Within HSE06, PbAs2O6 (P63/mcm) is found to have a calculated band gap Eg of 3.96 eV.

TlIn2I3 (No. 164) was studied in DD-r²SCANH with spin-orbit coupling, where its calculated band gap Eg equals 1.30 eV.

Within HSE06, BaCu2O4 (No. 128) is found to have a calculated band gap Eg of 2.90 eV.

Ca4MgAl10C10 (No. 12) was studied in DD-RSH-CAM, where its calculated band gap Eg equals 1.92 eV.

Within r2SCAN, TaO(PO4) (No. 85) is found to have a calculated band gap Eg of 4.42 eV.

Within r²SCANh, K3NaNb4O8F8 (P21/m) is found to have a calculated band gap Eg of 3.88 eV.

phenakite-type Be2GeO4 was studied in HSE06, where its calculated band gap Eg equals 6.22 eV.

Within HSE06, Ba3MgTe2S3 (No. 44) is found to have a calculated band gap Eg of 1.71 eV.

LiSi2BP4 (No. 82) was studied in HSE06, where its calculated band gap Eg equals 1.35 eV.

MgSi8C8 (R-3m) was studied in HSE06, where its calculated band gap Eg equals 2.10 eV.

La4LuBiV6O24 (No. 22) was studied in r2SCAN, where its calculated band gap Eg equals 3.35 eV.

KNaBaGa2O2N2 (No. 10) was studied in r2SCAN, where its calculated band gap Eg equals 1.88 eV.

Within HSE06, YAuO2 (No. 166) is found to have a calculated band gap Eg of 3.61 eV.

Ru2ZnGa4Ge (No. 84) was studied in HSE06, where its calculated band gap Eg equals 0.67 eV.

HgGaAlSiAs4 (I-4) was studied in HSE06, where its calculated band gap Eg equals 1.41 eV.

Within HSE06, KNaPd3PtSe6 (No. 156) is found to have a calculated band gap Eg of 1.63 eV.